First-principles data

compound; system; theory; remark; result
bare TiN(100); C atom (bonded to 3 H and C) of intact adsorbed EtOH, coverage 0.86 per nm²; RPBE ΔSCF on r2SCAN+rVV10 geometries; "its lab check passed, but had no case like this; the hole is probably overscreened in this small cell"; C 1s binding energy (referenced to the Fermi level, calibrated to one measured line) 286.33 eV
SiO2(101) (α-cristobalite, single SiOH: 4.9 nm⁻²); "C atom (in C4H11N2, which has no bond to the surface; bonded to 3 H and N; one of 2 alike) of reacted N,N'-dimethylacetamidine (turned into C4H11N2 (with H from the slab, with no bond to the surface)), adsorbed at an areal density of 0.61/nm²"; r2SCAN ΔSCF on r2SCAN+rVV10 geometries; "its lab check passed, but had no case like this; other products may be lower"; C 1s XPS binding energy referred to the vacuum level of the surface before adsorption and calibrated to a single measured peak 292.04 eV
gaseous bis(acetylacetonato)platinum (Pt(acac)2); "C atom (bonded to 3 H and C; one of 4 alike), in the isolated-molecule limit"; PBEsol ΔSCF on r2SCAN+rVV10 geometries; its lab check passed, but lacked some of these elements; "C 1s core-electron binding energy (CEBE) relative to vacuum after calibration to a single measured line 290.60 eV; C 1s core-level shift with respect to C bound to 4 H atoms in gaseous CH4 -0.24 eV"
pristine copper (111) substrate; C atom (bonded to 2 C and N) of intact adsorbed aniline, adsorbed at an areal density of 1.14/nm²; PBEsol ΔSCF on r2SCAN+rVV10 geometries; its lab check passed, but had no case like this; C 1s binding energy (referenced to the Fermi level, calibrated to one measured line) 285.76 eV
0.25 ML O(hcp)/Ru(0001)-(2×2); "C atom (bonded to 3 H and C; 2.4 Å above the adsorbate-free surface's top heavy atom) of intact adsorbed C2H6, adsorbed at an areal density of 0.99/nm²"; RPBE ΔSCF on r2SCAN+rVV10 geometries; -; C 1s binding energy (referenced to the Fermi level, calibrated to one measured line) 284.44 eV
clean (010)-oriented NiSi surface (Pnma convention, b shorter than a and c); "C atom (bonded to H, 2 C and Co; one of 2 alike) of intact adsorbed CoCp(CO)2, adsorbed at an areal density of 0.89/nm²"; RPBE ΔSCF on r2SCAN+rVV10 geometries; "its lab check passed, but had no case like this; the thin slab distorts; the surface is metastable, as it has a lower form; partly dissociated, with a bond stretched by over 18%; a bond of the surface opens"; C 1s binding energy (referenced to the Fermi level, calibrated to one measured line) 284.06 eV
pristine rhodium (111) substrate; C atom (bonded to 3 H and Al) of intact adsorbed AlMe2(OiPr), adsorbed at an areal density of 1.01/nm²; RPBE ΔSCF on r2SCAN+rVV10 geometries; "its lab check passed, but had no case like this; partly dissociated, with a bond stretched by over 18%; at best metastable, as a reacted form is lower"; C 1s binding energy (referenced to the Fermi level, calibrated to one measured line) 283.27 eV
gaseous ethylbenzene (PhEt); "C atom (bonded to H and 2 C; the 3rd highest in binding energy of 3 such; one of 2 alike), in the isolated-molecule limit"; r2SCAN ΔSCF on r2SCAN+rVV10 geometries; -; "C 1s core-electron binding energy (CEBE) relative to vacuum after calibration to a single measured line 289.99 eV; C 1s core-level shift with respect to C bound to 4 H atoms in gaseous CH4 -0.85 eV; initial-state term of ΔE_B(C 1s) relative to C attached to 4 H in CH4 gas 0.59 eV; screening term in ΔE_B(C 1s) relative to C bound to 4 H in CH4(g) -1.44 eV"
β-Si3N4(0001) with 6.0 F and 6.0 NH per nm²; "C atom (in C4H10AlO; bonded to 3 H and Al) of reacted AlMe2(OiPr) (split into C4H10AlFO (with F from the slab, on F) and CH3 (on Si)), adsorbed at an areal density of 0.67/nm²"; HSE06 ΔSCF on r2SCAN+rVV10 geometries; "its lab check passed, but had no case like this; other products may be lower"; C 1s XPS binding energy referred to the vacuum level of the surface before adsorption and calibrated to a single measured peak 288.89 eV
Si(100)-(2×1):H,NH2 with one of each on every dimer and all NH2 along the same edge of the row; "C atom (in C5H8O2; bonded to 3 H and C; one of 2 alike) of reacted acetylacetone (enol) (inserted into a surface Si-Si bond), adsorbed at an areal density of 0.85/nm²"; HSE06 ΔSCF on r2SCAN+rVV10 geometries; other products may be lower; C 1s XPS binding energy referred to the vacuum level of the surface before adsorption and calibrated to a single measured peak 289.43 eV
hydroxylated monoclinic HfO2(-111), with 2.3 terminal OH and 2.3 bridging OH per nm²; C atom (bonded to H, O and 2 C) of intact adsorbed iPrOH, coverage 0.76 per nm²; PBEsol ΔSCF on r2SCAN+rVV10 geometries; its lab check passed, but had no case like this; C 1s XPS binding energy referred to the vacuum level of the surface before adsorption and calibrated to a single measured peak 291.65 eV
gaseous tris(acetylacetonato)rhodium (Rh(acac)3); "C atom (bonded to 3 H and C; one of 6 alike), isolated molecule"; RPBE ΔSCF on r2SCAN+rVV10 geometries; its lab check passed, but lacked some of these elements; "C 1s core-electron binding energy (CEBE) relative to vacuum after calibration to a single measured line 290.27 eV; C 1s core-level shift with respect to C bound to 4 H atoms in gaseous CH4 -0.57 eV"
a-Al2O3 functionalized with OH at 7.2 groups/nm²; "C atom (in C12H31N4W; bonded to 3 H and N; 0.9 Å above the adsorbate-free surface's top heavy atom) of reacted W(NtBu)2(NMe2)2 (turned into C12H31N4W (with H from the slab, on O)), adsorbed at an areal density of 0.45/nm²"; HSE06 ΔSCF on r2SCAN+rVV10 geometries; "its lab check passed, but had no case like this; one small patch, and a learned potential made the glass; the surface is metastable, as it has a lower form; other products may be lower"; C 1s XPS binding energy referred to the vacuum level of the surface before adsorption and calibrated to a single measured peak 291.59 eV
pristine molybdenum (110) substrate; "C atom (bonded to H and 2 C, and to Mo of the surface; C-C 1.44 to 1.47 Å, C-surface Mo 2.46 Å) of intact adsorbed thiophene, adsorbed at an areal density of 0.89/nm²"; PBEsol ΔSCF on r2SCAN+rVV10 geometries; "its lab check passed, but had no case like this; at best metastable, as a reacted form is lower"; C 1s binding energy (referenced to the Fermi level, calibrated to one measured line) 284.72 eV
pristine tungsten (110) substrate; "C atom (in C8H10O2Ru; bonded to 3 C and Ru; one of 2 alike) of reacted tricarbonyl(2,3-dimethylbutadiene)ruthenium (split into C8H10O2Ru (on W) and CO (on W)), adsorbed at an areal density of 0.88/nm²"; PBEsol ΔSCF on r2SCAN+rVV10 geometries; "its lab check passed, but had no case like this; other products may be lower; a charge-transfer final state, so the main line may lie higher"; C 1s binding energy (referenced to the Fermi level, calibrated to one measured line) 284.89 eV
bare AlN(10-10); "C atom (in CH3; bonded to 3 H, and to Al of the surface; one of 2 alike) of reacted GaMe3 (split into CH3Ga (on Al and N) and 2 × CH3 (on Al)), coverage 1.08 per nm²"; HSE06 ΔSCF on r2SCAN+rVV10 geometries; "its lab check passed, but had no case like this; other products may be lower"; C 1s XPS binding energy referred to the vacuum level of the surface before adsorption and calibrated to a single measured peak 287.80 eV
Ir(111) surface with a 1/4 ML (2×2) oxygen overlayer in fcc hollow sites; "C atom (in C10H9Ru; bonded to H, 2 C and Ru; one of 9 alike) of the adsorbed product of the step RuCp2 → C10H9Ru* + H* (RuCp2 dissociates at a C-H bond of a ring), adsorbed at an areal density of 0.98/nm²"; r2SCAN ΔSCF on r2SCAN+rVV10 geometries; "its lab check passed, but had no case like this; the product may have lower forms"; C 1s binding energy (referenced to the Fermi level, calibrated to one measured line) 284.29 eV
gaseous tetrakis(ethylmethylamido)hafnium (Hf(NEtMe)4); "C atom (bonded to 3 H and C; one of 4 alike), isolated molecule"; r2SCAN ΔSCF on r2SCAN+rVV10 geometries; its lab check passed, but lacked some of these elements; "C 1s core-electron binding energy (CEBE) relative to vacuum after calibration to a single measured line 290.10 eV; C 1s core-level shift with respect to C bound to 4 H atoms in gaseous CH4 -0.74 eV; initial-state term of ΔE_B(C 1s) relative to C attached to 4 H in CH4 gas 0.11 eV; screening term in ΔE_B(C 1s) relative to C bound to 4 H in CH4(g) -0.85 eV"
(111)-oriented CoSi2 with a bare surface ending in the atomic planes Si, Co, Si; "C atom (bonded to 3 H and C; one of 4 alike) of intact adsorbed Si(OEt)4, adsorbed at an areal density of 0.91/nm²"; PBEsol ΔSCF on r2SCAN+rVV10 geometries; "its lab check passed, but had no case like this; the hole is probably overscreened in this small cell"; C 1s binding energy (referenced to the Fermi level, calibrated to one measured line) 285.11 eV
bare C54-TiSi2(001); C atom (bonded to 2 H, C and S) of intact adsorbed BuSH, coverage 0.64 per nm²; RPBE ΔSCF on r2SCAN+rVV10 geometries; "its lab check passed, but had no case like this; the thin slab distorts; the surface is metastable, as it has a lower form"; C 1s binding energy (referenced to the Fermi level, calibrated to one measured line) 285.67 eV
clean amorphous InGaZnO4 surface; C atom (bonded to 3 H and C) of intact adsorbed Pt(MeCp)Me3, adsorbed at an areal density of 0.86/nm²; r2SCAN ΔSCF on r2SCAN+rVV10 geometries; "its lab check passed, but had no case like this; one small patch, and a learned potential made the glass"; C 1s XPS binding energy referred to the vacuum level of the surface before adsorption and calibrated to a single measured peak 291.14 eV
gaseous tris(ethylcyclopentadienyl)yttrium (Y(EtCp)3); "C atom (bonded to 3 H and C; one of 3 alike), in the isolated-molecule limit"; HSE06 ΔSCF on r2SCAN+rVV10 geometries; its lab check passed, but lacked some of these elements; "C 1s core-electron binding energy (CEBE) relative to vacuum after calibration to a single measured line 290.40 eV; C 1s core-level shift with respect to C bound to 4 H atoms in gaseous CH4 -0.44 eV"
bare RuAl(110); "C atom (in C2H5N; bonded to 2 H and N, and to Ru of the surface) of reacted Ta(NMe2)5 (split into C8H24N4Ta (on Al and Ru), C2H5N (on Al and Ru) and H (on Ru)), coverage 1.00 per nm²"; PBEsol ΔSCF on r2SCAN+rVV10 geometries; "its lab check passed, but had no case like this; other products may be lower"; C 1s binding energy (referenced to the Fermi level, calibrated to one measured line) 284.92 eV